Calculated properties

| compound | space group | method | result |
|---|---|---|---|
| Pd3BiO6 | Cmmm | r²SCAN | unscreened plasma energy of the conduction electrons 2.31 eV; lowest unscreened intraband plasma energy over electric-field directions 1.92 eV; position of the lowest plasmon resonance 8.44 eV; solar-weighted absorptance of an optically thick sample 63 %; fraction of daylight transmitted by a 10-nm-thick film 38 %; hyperbolic spectral bandwidth Δ(ħω) 0.00 eV |
| ZnCu3Hf | P21/m | r²SCAN | unscreened plasma energy of the conduction electrons 4.20 eV; lowest unscreened intraband plasma energy over electric-field directions 2.98 eV; position of the lowest plasmon resonance 13.59 eV; −ε1/ε2 at 633 nm 0.48; solar-weighted absorptance of an optically thick sample 37 %; fraction of daylight transmitted by a 10-nm-thick film 28 % |
| VCo2Zn | P4/mmm | r²SCAN | unscreened plasma energy of the conduction electrons 3.34 eV; position of the lowest plasmon resonance 14.75 eV; solar-weighted absorptance of an optically thick sample 43 %; fraction of daylight transmitted by a 10-nm-thick film 14 %; mean interband ε″ (800–2500 nm) 30 |
| Rh8InSb2 | Immm | r²SCAN | unscreened plasma energy of the conduction electrons 2.45 eV; lowest unscreened intraband plasma energy over electric-field directions 2.30 eV; position of the lowest plasmon resonance 18.10 eV; −ε1/ε2 at 633 nm 0.39; solar-weighted absorptance of an optically thick sample 33 %; fraction of daylight transmitted by a 10-nm-thick film 17 % |